DFT results

1. GaAs, +2.25% shear strain between [110] and [001]: vdW-DF3-opt1 softest optical mode frequency at q = 0 (negative if unstable) 258.4 cm^-1
2. Ca₃AuSn₂ (P4/mmm, No. 123): PBEsol softest optical mode frequency at q = 0 (negative if unstable) 54.53 cm^-1
3. Ta₂W₃ (R3̄m, No. 166): EAM (force field) softest optical mode frequency at q = 0 (negative if unstable) 129.7 cm^-1
4. BaMgHg₂Al₂ (P3̄m1, No. 164): PBEsol softest optical mode frequency at q = 0 (negative if unstable) 39.43 cm^-1
5. Ba2AgAuO4 (C2/m): HSE06 softest optical mode frequency at q = 0 (negative if unstable) 45.51 cm^-1
6. Rh₂In₂Sn (P3̄m1, No. 164), -1.5% biaxial strain in the (0001) plane: r2SCAN softest optical mode frequency at q = 0 (negative if unstable) 118.4 cm^-1
7. SnSi₇ (Amm2, No. 38), +2.25% uniaxial strain along [001]: r2SCAN softest optical mode frequency at q = 0 (negative if unstable) 68.48 cm^-1, directionally averaged lattice thermal conductivity κL at 300 K 49.38 W/(m K), orientation-averaged phonon thermal conductivity at 300 K for isotopically pure material 54.83 W/(m K)
8. LiInF₄ (Cmmm, No. 65): PBEsol softest optical mode frequency at q = 0 (negative if unstable) 56.80 cm^-1, mean high-frequency relative permittivity 2.331, n∞ (orientational average) 1.527
9. Ba₃Bi₂O₈ (R3̄m, No. 166): PBEsol softest optical mode frequency at q = 0 (negative if unstable) -90.16 cm^-1, mean high-frequency relative permittivity 4.638, n∞ (orientational average) 2.154
10. K₄TeSe (P4/mmm, No. 123): PET-OMAD-S (machine-learned potential) softest optical mode frequency at q = 0 (negative if unstable) 65.91 cm^-1
11. Al₂Se₂ClBr (Cm, No. 8), on the lattice of Al2Te2ClBr: BLYP+D3 softest optical mode frequency at q = 0 (negative if unstable) 39.61 cm^-1
12. ZrP₂O₆F₂ (P3̄m1, No. 164): r2SCAN+D3(BJ) softest optical mode frequency at q = 0 (negative if unstable) 24.22 cm^-1
13. HfSe (P6₃/mmc, No. 194), on the lattice of TiSe: r2SCAN softest optical mode frequency at q = 0 (negative if unstable) 150.0 cm^-1
14. Yb₂BiTe (R3̄m, No. 166): r2SCAN (remark: doubtful: it relaxed to a cell whose proportions differ from the given one's by over 8%) softest optical mode frequency at q = 0 (negative if unstable) 68.42 cm^-1
15. TiAu2Sn (P4/mmm): LDA softest optical mode frequency at q = 0 (negative if unstable) 56.31 cm^-1
16. ZnTe (P6422), +1.5% uniaxial strain along [0001]: Stillinger-Weber (force field) (remark: doubtful: it relaxed to a cell whose proportions differ from the given one's by over 8%) softest optical mode frequency at q = 0 (negative if unstable) 55.00 cm^-1